Compound, Case, Method, Remark, Adsorption energy difference from the bare surface (positive if weaker) [eV]
H2 adsorbed on Ru(0001) precovered with 1.9 dmpd per nm², "1.59 nm² cell, dmpd: 2,4-dimethylpentadienyl", RPBE//rev-vdW-DF2, the same calculation in rev-vdW-DF2 missed its lab check on clean surfaces; an adsorbed state may be short-lived; it may split as it lands; the clean surface's cell may differ in width, 0.31
NH3 adsorbed on Mo(110) precovered with 1.7 C6H6 per nm², 1.75 nm² cell, rev-vdW-DF2, this method missed its lab check on clean surfaces; the clean surface's cell may differ in width, 0.26